Crystal & Space group & Case & lab value & Theory & Remark & Result \\
\hline
polar orthorhombic (Pca21) HfO2 with Sn on 6.25% of the cation sites and uncompensated vacancies on 1.56% of the O sites & - & stress-free, one quasi-random Hf30Sn2O63 cell, lowest unconstrained path found for polarization reversal in 32 formula units & - & HSE06 on r2SCAN+rVV10 geometries & the saddle is unconfirmed & calculated bandgap (at the transition state) 3.80 eV \\
bimolecular oxidative-addition reaction between MoI4(g) and HCl(g) producing MoHClI4(g) & - & - & - & transition-state theory with Eckart tunneling on PW6B95-D3(BJ)//ωB97X-D3(BJ) & the same calculation in ωB97M-V missed its lab check on rates; needs a change of spin, so may be far slower; may be far slower at low pressure; a path in another spin may be far faster & decadic logarithm of the infinite-pressure rate coefficient in cm³ s⁻¹ molecule⁻¹ for the singlet route at 100 °C -30.3; decadic logarithm of the infinite-pressure rate coefficient in cm³ s⁻¹ molecule⁻¹ for the singlet route at 200 °C -26.6; decadic logarithm of the infinite-pressure rate coefficient in cm³ s⁻¹ molecule⁻¹ for the singlet route at 300 °C -24.2; decadic logarithm of the infinite-pressure rate coefficient in cm³ s⁻¹ molecule⁻¹ for the singlet route at 400 °C -22.4 \\
alpha-quartz silica & - & H–B defect pair (H_{i}–B_{Si}), charge -1, spin 1/2, about C1 symmetry, nucleus: O with 2 Si at 1.60 to 1.61 Å, 2.38 Å from the atom with the most spin & - & r2SCAN on HSE06 geometries & this charge is never the stable one; in a test radical the isotropic part was over 25% off the all-electron value & isotropic hyperfine parameter a for ¹⁷O -28.2 MHz; uniaxial hyperfine constant b of the oxygen-17 nucleus (A∥ = a + 2b) -3.93 MHz \\
a-Al2O3 (7.2 OH/nm²) & - & butanoic acid adsorbed, lateral cell area 1.11 nm², under 10 Pa of gas & - & transition-state theory on HSE06-D3(BJ)//r2SCAN+rVV10 & not checked against measurements; one patch of a glass that a learned potential made; the slab has a lower form & log10 of the equilibrium fractional coverage of the molecular (non-dissociated) precursor state at 250 °C, ignoring its reactions -0.6 \\
polar orthorhombic (Pca21) Hf0.5Zr0.5O2 with V on 6.25% of the cation sites and N on 3.12% of the anion sites & - & stress-free, one quasi-random Hf15Zr15V2O62N2 cell, lowest unconstrained path found for polarization reversal in 32 formula units & - & HSE06 on r2SCAN+rVV10 geometries & not checked against measurements & activation barrier for ferroelectric switching 46.5 meV per formula unit \\
aqueous Si(BH3⁻)(SiH3)(OH)-H & - & reactant, before attack at the bond written as a dash & - & B3LYP-D4/C-PCM & continuum solvation is poor at so high a charge & internuclear distance of the scissile Si–H bond to the leaving group 1.510 Å \\
amorphous Ta2O5 with 4.7 OH per nm², carrying the product of O-H* + Ru(dmbd)(CO)3 → O-Ru(CO)3(dmbd·H)* & - & reaction Ru(CO)3(dmbd·H)* + H2 → RuH(CO)3* + dmbd·H2, lateral cell area 1.27 nm², under 10 Pa of gas & - & transition-state theory on ωB97M-V//r2SCAN+rVV10 & not checked against measurements; a higher saddle may lie on the way; one patch of a glass that a learned potential made; the precursor's own reaction is doubtful; the slab has a lower form & Arrhenius activation energy of the surface reaction starting from the adsorbed state at 250 °C 0.74 eV; decadic logarithm of the rate coefficient in s⁻¹ for reaction out of the adsorbed state at 250 °C 3.5; log10(k_−1/s⁻¹) for the reverse step at 250 °C 4.6; log10 of the fraction of impinging molecules that react at 250 °C -8.7 \\
monoclinic HfO2 (hafnium oxide) & P21/c & baddeleyite lattice, a < b < c, β = 100°, stretched along [001], other σij = 0 & - & DFT-PBEsol & not checked against measurements & engineering strain corresponding to the ideal tensile strength 8.8 % \\
the gas-phase ion-pair formation e⁻ + SiFCl2I → SiFCl2⁺ + I⁻ + e⁻ & - & - & - & CCSD(T)//ωB97X-D3(BJ) & not checked against measurements & 0 K thermochemical threshold energy 8.35 eV \\
the reaction Ti(C2H5)F3* → TiF3* + C2H5* on Al-terminated γ-TiAl(110) & - & - & - & rev-vdW-DF2 & - & breaking Ti-C bond distance at the TS 3.70 Å; rigid-slab imaginary frequency at the first-order saddle point, given as a positive number 87 cm^-1; net charge on the adsorbate at the saddle point (Bader partitioning) -2.27 e; zero-point energy correction to the forward activation energy -0.08 eV \\
reaction AlH3(N(CH3)3)* → AlH2(N(CH3)3)* + H* on Al/Ni-terminated NiAl(110) precovered with 22.4 Ni per nm² & - & 0.94 nm² of surface per periodic cell & - & r2SCAN+rVV10//rev-vdW-DF2 & the same calculation in rev-vdW-DF2 missed its lab check on clean surfaces' barriers; may include the slab's own magnetism & transition-state energy referenced to the vapor-phase reactant -3.40 eV; transition-state energy relative to that on the clean surface, both referenced to the gas phase -1.14 eV \\
thermal ALD of CoSi2 on Si-terminated CoSi2(111) from Co(acac)3, then Si2H6 & - & doses: 10 Pa for 2 s then 100 Pa for 10 s, with 5 s purges, acac: acetylacetonate & - & a mean-field microkinetic model on r2SCAN+rVV10//rev-vdW-DF2 (worse than guessing on published processes) & this model missed its lab check; growth from the precursor alone may be false; the model has no sink for the precursor's carbon, so any that stays limits growth; no growth of CoSi2, with solid SiO2 favoured; that may be false, as this functional puts deposition too far uphill & net per-cycle Co growth at 100 °C 0.00 atoms/nm²; net per-cycle Si growth at 100 °C 0.00 atoms/nm² \\
amorphous InGaZnO4 (a-InGaZnO4) & - & O atom (bonded to 2 In and 2 Zn; to 2 In and 1 Zn without the defect; 2.93 Å from the defect) at an O vacancy (charge +2; the missing O was bonded to 2 Ga and 1 Zn; nearest metals Ga at 2.1 Å, Zn at 2.2 Å, Ga at 2.6 Å, Zn at 3.0 Å and In at 3.2 Å) & - & DFT-r2SCAN & not checked against measurements; a learned potential made the glass; without the cell's charged background, about 0.2 eV higher per unit of positive charge; with the core hole its sign may differ & ΔEB(O 1s, initial state) with respect to the pristine-film O average 0.06 eV; defect-induced initial-state shift in the O 1s binding energy of the same atom 0.51 eV \\
Ru & P63/mmc & (01-19) surface, unreconstructed, vicinal to (0001) & Ru (hcp, P63/mmc): work function = 4.52 eV (photoelectric) & r2SCAN+rVV10 on rescaled PBEsol geometries & not checked against measurements & WF 4.84 eV \\
β-silicon nitride & - & P–C defect pair (P_{Si}–C_{Si}), C1 geometry, q = 0 & - & RPBE at r2SCAN's lattice & - & smallest bond length r(P–N) at the defect centre 1.551 Å; mean separation of the defect's carbon atom from 3 neighbouring nitrogen atoms 1.451 Å \\
gas-phase reaction Al(C2H5)2(EtCp) → AlH(C2H5)(EtCp) + C2H4 & - & - & - & ωB97M(2)//PBE0-D3(BJ) & the same calculation in ωB97M-V missed its lab check on main-group barriers & ΔH‡ at 298 K for one step 167.8 kJ/mol \\
freestanding (101)-oriented ZrO2 thin film 8 cation layers thick, cut from the ferroelectric orthorhombic Pca2_1 phase & - & polar c axis, +3% in-plane biaxial strain, unpassivated & - & r2SCAN+rVV10 & not checked against measurements; it may have no barrier to the lower form; only metastable & vertical distance from cation layer 7 to cation layer 8, counted from the surface with positive bound charge 1.611 Å \\
an isolated pair of neutral K and Mo atoms & - & lowest electronic state found & - & scalar-relativistic r2SCAN & - & highest occupied molecular orbital (HOMO) energy at r = 2 Å -3.40 eV; highest occupied molecular orbital (HOMO) energy at r = 2.2 Å -3.13 eV; highest occupied molecular orbital (HOMO) energy at r = 2.4 Å -3.03 eV; highest occupied molecular orbital (HOMO) energy at r = 2.6 Å -2.98 eV; highest occupied molecular orbital (HOMO) energy at r = 2.8 Å -2.94 eV; highest occupied molecular orbital (HOMO) energy at r = 3 Å -2.93 eV \\
H2O on bare La2O3(0001) in its hexagonal polymorph & - & molecularly adsorbed at 0.83 per nm² & - & r2SCAN+rVV10 & - & adsorption energy E_ads (negative = exothermic) -0.70 eV \\
neutral aqueous hydrolysis of In(OH)2(H2O)–AsH2 (a cluster mimicking InAs) at the In–As bond & - & hydrolytic cleavage in neat water with 3 additional explicit waters & - & LC-ωPBE-D3(BJ)/SMD//B3LYP-D4 & this method missed its lab check; the change with temperature is unreliable; the metal has fewer neighbors than in many solids, so may react far more easily than its film; the metal may hold too few waters; ωB97M-V's barriers on metals are below measured ones & decadic logarithm of the Eyring–Polanyi rate per bond in s⁻¹ at 80 °C in neat water -0.4; decadic logarithm of the Eyring–Polanyi rate per bond in s⁻¹ at 160 °C in neat water 0.2 \\
an isolated pair of neutral Mo and Hg atoms & - & lowest electronic state found, spin-unrestricted & - & scalar-relativistic CCSD(T) & unlike r2SCAN's & net unpaired electron count at an internuclear distance of 1.3 Å 2 \\
gas-phase electron-impact dissociative ionization SiH(CF3) + e⁻ → Si(CF3)⁺ (rearranged) + H + 2e⁻ & - & - & - & ωB97M-V//ωB97X-D3(BJ) & not checked against measurements & 0 K thermochemical threshold energy 9.68 eV \\
clean Mo(110) & - & CF3C2H4SH adsorbed, cell footprint 1.12 nm² & - & r2SCAN+rVV10 & - & shortest distance from the molecule's S to the surface's Mo 2.43 Å; net Bader charge of the adsorbed molecule -0.24 e \\
amorphous phase of In-Ga-Zn-O with 4:1:1 cation stoichiometry & - & O atom (bonded to 2 In and 1 Ga; 2.39 Å from the defect) at an O vacancy holding two H (charge 0; as two H on metals; the missing O was bonded to 3 In and 1 Ga; nearest metals In at 2.2 Å, In at 2.2 Å, In at 2.2 Å, Ga at 2.3 Å and In at 3.1 Å) & - & DFT-r2SCAN & such values missed their lab check; a learned potential made the glass & ¹⁷O quadrupolar coupling constant C_Q 4.16 MHz; ηQ 0.50 \\